Compound; Space group; Case; Method; Remark; Result
additional cobalt atom in the amorphous HfSiO₄ matrix; -; charge state +3, EF at midgap, averaged over the lowest-energy site of each cell; PBEsol on r²SCAN geometries; "not checked against measurements; a learned potential made the glass; an electronic state is unsure"; "solution energy with respect to elemental bulk Co 3.90 eV; solution energy referenced to the isolated Co atom -1.92 eV"
amorphous SiO₂ surface at a coverage of 4.1 Si-CH₃ groups per nm²; -; "surface Si atom (bonded to 4 O; 2.2 Å below the adsorbate-free surface's top heavy atom) beside reacted ClF3 (split into ClF (with no bond to the surface), CH3F (with CH3 from the slab, with no bond to the surface) and F (on Si)), adsorption density 0.69 nm⁻²"; r²SCAN on r²SCAN+rVV10 geometries; "one small patch, and a learned potential made the glass; other products may be lower"; "Q_Bader of Si (ground state) 3.23 e; final-state Bader charge of Si, including the core-hole charge 3.49 e"
pristine TiN(100); -; "reaction Ru(PhEt)(Et-chd) → Ru(PhEt)* + Et-chd* (Ru(PhEt)(Et-chd) = (1-ethyl-1,4-cyclohexadiene)(ethylbenzene)ruthenium) at a full inhibitor layer of bis(dimethylamino)dimethylsilane (bound by SiMe2(NMe2)2 → SiC4H12N* + C2H6N*; 1.1 per nm²), supercell area of 1.78 nm²"; optB88-vdW//r²SCAN+rVV10; "not checked against measurements; a spectator ligand has slipped on or left its metal; a structure isn't fully relaxed; from a constrained structure, not a true saddle; its electronic state is in doubt"; surface reaction barrier starting from the adsorbed state 2.63 eV
zinc-blende GaAs; F-43m; F on As's site, charge +2, atom: F with 2 Ga at 2.06 to 2.07 Å, part of the defect; HSE06 ΔSCF on r²SCAN geometries; "such values missed their lab check, which had only other elements; one k-point can split like atoms by about 0.3 eV"; F 1s BE shift referenced to the fluorine-on-arsenic defect with charge 0 0.67 eV